With transition-state theory on RPBE//r²SCAN+rVV10, we obtain for the etch step (*Si)2SiF2 + H2O(g) → (*Si)SiF2(OH) + *SiH (H2O breaking the Si-Si back bond; once the site has reacted with 1 HF) on Si(100)-(2×1), with one H on each dimer atom (1.18 nm² cell) (remark: r2SCAN+rVV10 missed its lab check on barriers) a log10 of the rate of crossing the barrier in s⁻¹ (from the gas at 1 Torr, per free site, 25 °C) of -22.9, a log10 of the rate of crossing the barrier in s⁻¹ (from the gas at 1 Torr, per free site, 250 °C) of -12.3 and a log10 of the rate of crossing the barrier in s⁻¹ (from the gas at 1 Torr, per free site, 600 °C) of -6.6.
Calculations on the etch step (*O)3SiF + HCl(g) → (*O)2SiClF + *OH (HCl breaking the Si-O back bond) on α-cristobalite SiO2(101) with 4.9 ≡Si-OH per nm² (one OH per surface Si bearing it) (surface unit cell of 1.63 nm²) with transition-state theory on ωB97M-V//r²SCAN+rVV10 with a CCSD(T) cluster correction (remark: r2SCAN+rVV10 missed its lab check on barriers) yield a log10 of the rate of crossing the barrier in s⁻¹ (from the gas at 1 Torr, per free site, 25 °C) of -21.2, a log10 of the rate of crossing the barrier in s⁻¹ (from the gas at 1 Torr, per free site, 250 °C) of -11.1, a log10 of the rate of crossing the barrier in s⁻¹ (from the gas at 1 Torr, per free site, 600 °C) of -5.7, a log10 of the rate constant of crossing the barrier in s⁻¹ (from the adsorbed state, 25 °C) of -18.0, a log10 of the rate constant of crossing the barrier in s⁻¹ (from the adsorbed state, 250 °C) of -5.2 and a log10 of the rate constant of crossing the barrier in s⁻¹ (from the adsorbed state, 600 °C) of 1.6.
Calculations on the reaction SiH4(g) + H* → SiH3* + H2(g) (exchange with a surface group; the molecule's Si atom gives one of its own H atoms to the leaving group, and takes the surface's) at a surface Si atom on H-terminated Si(001)-(2×1) with one subsurface Ge atom directly below the reaction site (surface cell area 2.36 nm²) with transition-state theory on HSE06-D3(BJ)//r²SCAN+rVV10 (remark: not checked against measurements; a lower path may exist) yield a log10 of the rate of crossing the barrier in s⁻¹ (from the gas at 1 Torr, per free site, 400 °C) of -10.8, a log10 of the rate of crossing the barrier in s⁻¹ (from the gas at 1 Torr, per free site, 600 °C) of -6.9, a log10 of the rate of crossing the barrier in s⁻¹ (from the gas at 1 Torr, per free site, 800 °C) of -4.5, a log10 of the rate of crossing the barrier in s⁻¹ (from the gas at 1 Torr, per free site, 1000 °C) of -2.8, a log10 of the rate constant of crossing the barrier in s⁻¹ (from the adsorbed state, 400 °C) of -3.9 and a log10 of the rate constant of crossing the barrier in s⁻¹ (from the adsorbed state, 600 °C) of 0.2.